Simulation summary

monoclinic HfO2 (P21/c), Nb on Hf's site next to interstitial O, charge -1 by DFT-r2SCAN (remark: such values missed their lab check) → initial-state O 1s core-level binding energy shift relative to the pristine crystal for an atom 3.1 Å from the defect center -0.12 eV, oxygen 1s initial-state core-level shift (CLS) in binding energy with respect to the pristine crystal, for the one atom with the lower value among 2 inequivalent types 3.2 Å from the center of the defect -0.35 eV, initial-state O 1s core-level binding energy shift relative to the pristine crystal, averaged over 2 atoms at 3.2 Å from the defect center (higher value of 2 inequivalent site types at that distance) -0.25 eV, initial-state O 1s core-level binding energy shift relative to the pristine crystal for an atom 3.3 Å from the defect center -0.25 eV, oxygen 1s initial-state core-level shift (CLS) in binding energy with respect to the pristine crystal, for the one atom with the lower value among 2 inequivalent types 3.5 Å from the center of the defect -0.36 eV, initial-state ΔEB(O 1s) w.r.t. perfect crystal (one atom at r = 3.5 Å from defect center, higher-valued of 2 site types at this r) -0.12 eV